Simulation summary

According to ωB97M-V//r2SCAN+rVV10, the reaction Ru(tmm)(CO)3 → RuC7H6O3(CH3)* (in which the surface's Si-C bond parts, with what it took from the surface in brackets; Ru(tmm)(CO)3 = tricarbonyl(trimethylenemethane)ruthenium) on amorphous SiO2 functionalized with 4.1 Si-CH3 groups per square nanometer (supercell area of 1.45 nm²) (remark: r2SCAN+rVV10 missed its lab check on barriers; may include the release of crowding strain; one patch of a glass that a learned potential made; the saddle may be that of another motion; the slab may have a lower form) has an activation barrier (from the adsorbed state) of 3.86 eV and a transition-state energy (relative to the separated reactants) of 3.28 eV.

According to ωB97M-V//r2SCAN+rVV10, the ligand transfer F* + HCl → Cl* + HF, which hands Cl to a top Si atom (originally bonded to 3 N and 1 F) on β-Si3N4(0001) with F and NH coverages of 6.0 and 6.0 nm⁻², respectively (cell area 1.50 nm²) (remark: r2SCAN+rVV10 missed its lab check on barriers) has an activation barrier (from the adsorbed state) of 2.23 eV, a transition-state energy (relative to the separated reactants) of 1.98 eV, a reverse barrier (from the adsorbed products) of 1.59 eV and an overall barrier (largest rise from any state to a later one, desorption included) of 2.23 eV.

According to r2SCAN+rVV10, the etch step I(g) → I (on the site's own Ge), with the surface's Ge-I parted (the first reaction of I• near the Ge-Si back bond of (*Si)GeI3) on (111) surface of silicon with one H atop every top-layer Si atom (cell area 1.15 nm²) (remark: this method missed its lab check on barriers; a barrierless path may exist; another bond may react more easily; semilocal DFT tends to lower or remove radicals' barriers) has an activation barrier (from the adsorbed state) of 0.79 eV and a reverse barrier of 0.81 eV.

According to rev-vdW-DF2//r2SCAN+rVV10, the reaction SiH4(g) + H* → SiH3* + H2(g) (exchange with a surface group; the two bonds swap partners) at a surface Ge atom next to Si on H-terminated Si(001)-(2×1) (surface supercell of 2.36 nm²) (remark: not checked against measurements) has an activation barrier (from the adsorbed state) of 2.28 eV, a transition-state energy (relative to the separated reactants) of 2.09 eV, a reverse barrier (from the adsorbed products) of 2.45 eV and an overall barrier (largest rise from any state to a later one, desorption included) of 2.28 eV.